First-principles data

HSE predicts that interstitial Ru in monoclinic HfO2 (space group P21/c) (charge +1, spin 1/2, about Ci symmetry, nucleus: Hf with 7 O at 2.04 to 2.24 Å, 7.03 Å from the atom with the most spin, mean of 2 alike) has a net spin within the atom's Voronoi cell of 0.000 electrons.
HSE06-D3(BJ)//r2SCAN+rVV10 predicts that the reaction GeH3* → GeH2* + H* (decomposition of an adsorbed fragment; the group's H moves to a surface Si atom that is bonded to its site, and its Ge atom bonds to a surface Si atom that is bonded to its site) at neighbouring atoms of two dimers in one row (Si-GeH3 and Si-H) on otherwise clean Si(001)-(2×1) surface (surface cell area 2.36 nm²) (remark: r2SCAN+rVV10 missed its lab check on barriers; a state with two lone dangling bonds may have a lower, spin-polarized form; the path was followed in a higher electronic state) has an activation energy of 0.47 eV and an activation energy for the back reaction of 0.78 eV.
PBEsol on rescaled r2SCAN geometries predicts that a freestanding 0.64 nm (100) film of cubic TiN (space group Fm3̄m) (3 atomic planes, ordered array of 5.6 H adatoms per nm² on the upper surface, at 300 K, current flow in the [011] direction) (remark: not checked against measurements) has a ballistic conductance per unit width of 7.61 G₀/nm, an area-specific ballistic conductance G_bal/A of 0.935 ×10¹⁵ S/m², a ballistic conductance per unit area relative to bulk of 0.737, a conductivity normalised by its bulk value at the same constant τ of 0.666 and a fraction of the adsorbate-free film's ballistic conductance along the same lattice direction of 0.782.
ωB97M-V//ωB97X-D3(BJ) gives the gas-phase dissociative electron attachment e⁻ + c-C4H6F2 → C4H5F2⁻ (SMILES FC1(F)[CH]CC1) + H (parent molecule: 1,1-difluorocyclobutane) (remark: not checked against measurements) a thermodynamic threshold energy at 0 K of 3.21 eV.